First-principles data

- GdNi2P2 (space group I4/mmm, No. 139): HSE06 near-Fermi-level density of states (DOS, window half-width ≈ 0.2 eV) 0.218 states/eV per atom, spin polarization near EF 6.21 %, largest local spin magnetic moment μ_spin 6.886 μ_B
- W6PtRh (space group P4/mmm, No. 123), uniaxially strained by +2% along [001]: PBEsol near-Fermi-level density of states (DOS, window half-width ≈ 0.2 eV) 0.885 states/eV per atom, strain energy 3.724 meV per atom, uniaxial stress (+ tensile, − compressive) 3.884 GPa
- PdPtB (space group P2/m, No. 10), +0.75% equibiaxial strain in (001): r²SCAN near-Fermi-level density of states (DOS, window half-width ≈ 0.2 eV) 0.254 states/eV per atom, strain energy 0.875 meV per atom, ⟨σ∥⟩ (tension positive) 1.330 GPa
- CaScPd2As2 (space group P-3m1, No. 164), using the CaLaPd2As2 cell parameters: r²SCAN near-Fermi-level density of states (DOS, window half-width ≈ 0.2 eV) 0.401 states/eV per atom
- CeRu2As2 (space group I4/mmm), +2% biaxial strain in the (001) plane, other dimensions held: PBEsol (remark: doubtful) near-Fermi-level density of states (DOS, window half-width ≈ 0.2 eV) 2.104 states/eV per atom
- Zr2Co2Ni (space group Immm, No. 71), -1.6% equibiaxial strain in (001): PBEsol near-Fermi-level density of states (DOS, window half-width ≈ 0.2 eV) 1.109 states/eV per atom, strain energy 5.504 meV per atom, ⟨σ∥⟩ (tension positive) -4.058 GPa
- Sr3Ga2As4 (space group C2/m): r²SCAN near-Fermi-level density of states (DOS, window half-width ≈ 0.2 eV) 0.053 states/eV per atom
- Ge5Si4C (space group Imm2): PBEsol near-Fermi-level density of states (DOS, window half-width ≈ 0.2 eV) 0.089 states/eV per atom
- Nb8Ru (space group I4/mmm, No. 139), uniaxially strained by +0.5% along [100]: SG4 near-Fermi-level density of states (DOS, window half-width ≈ 0.2 eV) 1.009 states/eV per atom
- DyAgCu4 (space group F-43m, No. 216), +2% biaxial strain in (111), no Poisson relaxation: r²SCAN (remark: doubtful) near-Fermi-level density of states (DOS, window half-width ≈ 0.2 eV) 1.334 states/eV per atom
- rock-salt indium monotelluride: HSE06 near-Fermi-level density of states (DOS, window half-width ≈ 0.2 eV) 0.431 states/eV per atom, mean carrier speed at the Fermi energy 10.64 10⁵ m/s
- Fe6AlGe2 (space group P-62m): PBEsol+SOC near-Fermi-level density of states (DOS, window half-width ≈ 0.2 eV) 0.878 states/eV per atom, largest local spin magnetic moment μ_spin 2.128 μ_B, largest single-atom μ_orb (magnitude) 0.065 μ_B
- Ba2NiPtRu2Ge4 (space group P-4m2), +2.25% biaxial strain in the (001) plane: r²SCAN near-Fermi-level density of states (DOS, window half-width ≈ 0.2 eV) 0.412 states/eV per atom, ⟨σ∥⟩ (tension positive) 2.583 GPa
- La2GaAl2Pb (space group P-6m2, No. 187): optB88-vdW near-Fermi-level density of states (DOS, window half-width ≈ 0.2 eV) 0.452 states/eV per atom
- SrMnHgGa2 (space group P4/mmm, No. 123): vdW-DF near-Fermi-level density of states (DOS, window half-width ≈ 0.2 eV) 0.383 states/eV per atom, spin polarization near EF -12.89 %, largest local spin magnetic moment μ_spin 1.523 μ_B
- BiVO3 (space group R3c, No. 161), using the BiNiO3 cell parameters: r²SCAN near-Fermi-level density of states (DOS, window half-width ≈ 0.2 eV) 0.580 states/eV per atom, spin polarization near EF 100 %, largest local spin magnetic moment μ_spin 1.833 μ_B
- BaSrNiSbO6 (space group F-43m, No. 216), -2% equibiaxial strain in (001): r²SCAN near-Fermi-level density of states (DOS, window half-width ≈ 0.2 eV) 0.174 states/eV per atom, strain energy 9.792 meV per atom, ⟨σ∥⟩ (tension positive) -6.357 GPa
- CaLaIrZn (space group Amm2, No. 38), uniaxially strained by -1.5% along [001]: r²SCAN+SOC near-Fermi-level density of states (DOS, window half-width ≈ 0.2 eV) 0.625 states/eV per atom, mean carrier speed at the Fermi energy 3.611 10⁵ m/s
- Y2CoIr2Pd (space group C2/m, No. 12): PBEsol (remark: not the ground state) near-Fermi-level density of states (DOS, window half-width ≈ 0.2 eV) 0.950 states/eV per atom, spin polarization near EF -16.52 %, largest local spin magnetic moment μ_spin 1.131 μ_B
- La3LuRu4Sn2 (space group Amm2, No. 38), using the La3LuNi4Sn2 cell parameters: SOGGA near-Fermi-level density of states (DOS, window half-width ≈ 0.2 eV) 0.909 states/eV per atom
- tin selenide (space group P63/mmc, No. 194): PBEsol near-Fermi-level density of states (DOS, window half-width ≈ 0.2 eV) 0.212 states/eV per atom, mean carrier speed at the Fermi energy 6.804 10⁵ m/s, relative total energy (I4/mmm phase taken as zero) 12.85 meV per atom
- IrNi5 (space group P-62m), +0.75% biaxial strain in the (0001) plane: HSE06 near-Fermi-level density of states (DOS, window half-width ≈ 0.2 eV) 0.350 states/eV per atom, spin polarization near EF -41.87 %, largest local spin magnetic moment μ_spin 0.995 μ_B
- La4AgAuSi4 (space group Cm, No. 8): AM05 near-Fermi-level density of states (DOS, window half-width ≈ 0.2 eV) 0.627 states/eV per atom
- Y2PdAg (space group Fm-3m, No. 225), using the Sc2PdAg cell parameters: r²SCAN near-Fermi-level density of states (DOS, window half-width ≈ 0.2 eV) 0.638 states/eV per atom, mean carrier speed at the Fermi energy 5.469 10⁵ m/s, polycrystalline shear modulus in the Voigt-Reuss-Hill approximation 41.53 GPa, Hill Young's modulus EH 115.2 GPa, C11 203.9 GPa, C12 152.4 GPa
- Ge2CuS3 (space group P-3m1): LAK near-Fermi-level density of states (DOS, window half-width ≈ 0.2 eV) 0.420 states/eV per atom
- LaLiCu2Ni2 (space group P-3m1, No. 164), +1% equibiaxial strain in (10-10): r²SCAN near-Fermi-level density of states (DOS, window half-width ≈ 0.2 eV) 0.531 states/eV per atom, strain energy 0.981 meV per atom, ⟨σ∥⟩ (tension positive) 1.129 GPa
- Ti2Pt3Rh3 (space group R-3m, No. 166): LDA near-Fermi-level density of states (DOS, window half-width ≈ 0.2 eV) 0.607 states/eV per atom
- TiCoSi (space group P-62m), +0.75% shear strain between [11-20] and [0001]: MS-B86bl near-Fermi-level density of states (DOS, window half-width ≈ 0.2 eV) 0.650 states/eV per atom
- Sr2PtCu (space group P63/mmc), -1.5% biaxial strain in the (0001) plane: r²SCAN+SOC near-Fermi-level density of states (DOS, window half-width ≈ 0.2 eV) 0.682 states/eV per atom, strain energy 4.943 meV per atom, ⟨σ∥⟩ (tension positive) -1.635 GPa
- TiTeSe2 (space group Pm, No. 6): LDA (remark: doubtful: the average over energy may be far from the value at the Fermi level itself, and can even change the other way) near-Fermi-level density of states (DOS, window half-width ≈ 0.2 eV) 0.210 states/eV per atom
- Y2Au3Si (space group Pmm2, No. 25), +1% equibiaxial strain in (100): MS-PBEl near-Fermi-level density of states (DOS, window half-width ≈ 0.2 eV) 0.425 states/eV per atom
- B2 AgLa: optB88-vdW (remark: doubtful: the average over energy may be far from the value at the Fermi level itself, and can even change the other way) near-Fermi-level density of states (DOS, window half-width ≈ 0.2 eV) 1.115 states/eV per atom